First-principles data

With vdW-DF-cx, we obtain for Sn2GaSbS5 in R3m, rhombohedral (remark: doubtful: it includes the strain energy of another functional's geometry) a formation energy of -0.5 eV/atom.
With DFT (PBEsol), we obtain for BaY3Pd in Pm-3m, cubic a Poisson's ratio (Hill average) of 0.302, a longitudinal speed of sound in a polycrystal of 3.811 km/s, a transverse speed of sound in a polycrystal of 2.029 km/s and an elastic Debye temperature of 208.7 K.
Calculations on Ta4Cr3 in P6/mmm (+1.2% uniaxial strain along [0001]) with DFT (r2SCAN) yield a calculated band gap of 0.0 eV.
With DFT (r2SCAN), we obtain for stannite copper cadmium tin sulfide (uniaxial [001] strain of +1.2%) a calculated smallest direct gap of 0.288 eV. In experiments on unstrained Cu2CdSnS4 (stannite, I-42m), the band gap is 1.24 eV (300 K, direct, average or recommended value).